Computed values

low-density amorphous InGaZnO4 (5.53 g/cm³), O atom (bonded to 1 Ga and 3 Zn; 3.80 Å from the defect) at an O vacancy (charge 0; the missing O was bonded to 1 In, 1 Ga and 1 Zn; nearest metals Zn at 2.2 Å, In at 2.2 Å, Ga at 2.6 Å, Zn at 3.2 Å and Zn at 3.3 Å) by r2SCAN meta-GGA (remark: not checked against measurements; a learned potential made the glass; it may ionize in a larger cell; with the core hole its sign may differ) → initial-state O 1s core-level shift (CLS) from the mean O binding energy in the defect-free film 0.68 eV, change in the atom's initial-state O 1s binding energy on introducing the defect 0.17 eV